Computed values

Mg2CdZnTe4 in P3m1, P3m1 order with 40% unlike pairs by PBEsol → a 4.488 Å, lattice parameter c 14.79 Å, density 4.744 g cm⁻³, mean nearest-neighbor separation 2.733 Å
VTi3Si3Ge in Pm by PET-OMAD-S (machine-learned potential) → lowest zone-center optical phonon frequency (negative if imaginary) 67.95 cm⁻¹